r²SCAN-L run on Au3Ga2 (P-3m1) finished: cell volume per atom = 19.3 A^3/atom
r2SCAN meta-GGA run on Ba2Mn2Rh2As3P (C2), at 3 GPa finished: cell volume per atom = 19.7 A^3/atom
r2SCAN meta-GGA run on Zr3Ti3Sn2Si (#189) finished: cell volume per atom = 19.8 A^3/atom
HSE06 hybrid DFT run on ZnTlN3O6 (#146) finished: cell volume per atom = 13.1 A^3/atom